First-principles data

* NaLuS2 [R-3m], (11-20) surface, 5.7 Å film: LDA surface energy 1.15 J/m2